{"formula": "gaseous IrOF4⁻", "case": "triplet, anion of: tetrafluorooxoiridium", "xc": "ωB97X-D3(BJ)", "net atomic charge of iridium in the Hirshfeld scheme [e]": 0.57, "net atomic charge of oxygen in the Hirshfeld scheme [e]": -0.24, "Hirshfeld atomic charge of each F [e]": -0.33, "spin population (Hirshfeld) of the iridium atom": 1.07, "spin population (Hirshfeld) of the oxygen atom": 0.75, "Hirshfeld ρ_s per F atom": 0.04}
{"formula": "Hf(NMe2)4 adsorbed on bare CoSi2(111), ending in a Si-Co-Si trilayer", "case": "coverage 0.91 per nm², intact", "xc": "r²SCAN+rVV10", "surface deformation energy [eV]": 0.25, "deformation energy of the adsorbate [eV]": 3.15, "interaction energy of adsorbate and substrate frozen in their adsorbed geometries [eV]": -7.24, "nonlocal dispersion component of E_ads [eV]": -1.25}
{"formula": "O-precovered W(110) (θ = 0.5 ML, threefold hollows, 2×1 structure)", "case": "HfCl4 adsorbed, A = 1.13 nm², P = 10 Pa", "xc": "transition-state theory on rev-vdW-DF2//r²SCAN+rVV10", "remark": "not checked against measurements", "log10 θ_mol,eq (fractional, non-reactive) at 250 °C": 0.0}
{"formula": "amorphous InGaZnO₄ generated with a cooling rate of 270 K/ps", "case": "O atom (neighbours Zn at 1.96 Å (which has 4 O), Zn at 2.02 Å (4 O), Zn at 2.06 Å (4 O), In at 2.22 Å (5 O)), non-defective cell, melt-quench realization 6", "xc": "r²SCAN ΔSCF", "remark": "not checked against measurements; a learned potential made the glass", "O 1s BE shift vs. mean O BE of the defect-free film [eV]": 0.13}
{"formula": "reaction BHBr₂⁺(g) → BBr₂⁺(g) + H(g)", "xc": "ωB97M-V//ωB97X-D3(BJ)", "remark": "not checked against measurements", "E_diss at 0 K [eV]": 0.97}
{"formula": "Si(100)-(2×1) slab fully F-capped at the dimers, one F per dimer atom", "case": "etch step F2(g) → F (on a further Si) + F (on its neighbour Ge and a further Si), with the surface's Ge-Si parted (the first reaction of F2 near the Si-Ge dimer bond of (*Ge)2(*GeF)SiF; Ge in place of three of the site's Si neighbours), lateral cell area of 1.18 nm²", "xc": "RPBE//r²SCAN+rVV10", "remark": "r2SCAN+rVV10 missed its lab check on barriers; another bond may react more easily", "forward activation barrier starting from the adsorbed reactant [eV]": 0.09, "E_TS − E_separated reactants [eV]": 0.35, "activation energy of the reverse reaction [eV]": 5.27, "largest cumulative energy rise between any state and a later one on the reaction pathway [eV]": 0.35}
{"formula": "oxygen vacancy near the a-La₂O₃/a-HfO₂ interface", "case": "0.5 Å into the amorphous La2O3 from interface 1, total charge +1, reaction: H in the O vacancy → the vacancy + H on a nearby anion", "xc": "HISS + transition-state theory with a kT/h prefactor", "remark": "one path at one site in one model; not checked against measurements", "log10 k_f (k_f in s⁻¹, ZPE-corrected) at 125 °C": -28.9, "log10 k_f (k_f in s⁻¹, ZPE-corrected) at 400 °C": -11.6, "log10(k_reverse [s⁻¹]) at 125 °C, incl. ZPE": 7.3, "log10(k_reverse [s⁻¹]) at 400 °C, incl. ZPE": 9.8}
{"formula": "amorphous In-Ga-Zn oxide (In:Ga:Zn = 4:2:3)", "case": "O atom (neighbours In at 2.10 Å (which has 5 O), Zn at 2.13 Å (4 O), In at 2.13 Å (6 O), In at 2.17 Å (5 O)), defect-free, quenched sample 3, 1 eV broadening, energy scale calibrated to ZnO's measured peak", "xc": "LAK with a full core hole on r²SCAN geometries", "remark": "not checked against measurements; a learned potential made the glass", "O K-edge absorption intensity at the top of peak 1 of 3 (as a cross section) [Mb]": 0.99, "O K-edge XAS peak cross-section (peak 2 of 3) [Mb]": 0.75, "peak absorption cross section σ_peak at the oxygen K edge (3rd peak out of 3) [Mb]": 0.46}
{"formula": "Mo(110)-(2×1)-O (θ = 1/2, 3-fold hollow sites)", "case": "C atom (in C5MoO5; bonded to O and Mo, and to 3 Mo of the surface) of reacted Mo(CO)6 (split into C5MoO5 (on Mo and O) and CO (on Mo)), at a coverage of 0.89/nm²", "xc": "r²SCAN on r²SCAN+rVV10 geometries", "remark": "other products may be lower", "ground-state Bader charge of C [e]": 0.17, "Bader charge of C with the core hole (hole charge included) [e]": -0.48, "adsorbate Bader electron gain in the core-hole state (overstates charge transfer)": 1.12}
{"formula": "gaseous WFCl4⁻", "case": "anion of: tetrachlorofluorotungsten", "xc": "ωB97M-V//ωB97X-D3(BJ)", "ground state multiplicity M": 3}
{"formula": "monoclinic ZrO2", "sg": "P21/c", "case": "interstitial H next to interstitial O, charge +1, at a 3-fold site of O, C1 symmetry, local vibrational mode: the highest of 3, mainly a stretch of O-H", "xc": "PBEsol at r²SCAN's lattice", "harmonic frequency [cm-1]": 3327}
{"formula": "amorphous In-Ga-Zn-O (In:Ga:Zn = 1:3:2)", "case": "In atom (neighbours O at 2.05, 2.11, 2.19, 2.21, 2.27 and 2.39 Å; nearest metal Ga at 2.99 Å), non-defective cell, melt-quench realization 2", "xc": "r2SCAN", "remark": "not checked against measurements; a learned potential made the glass", "initial-state In 1s binding energy relative to the average for indium in the defect-free film [eV]": -0.31}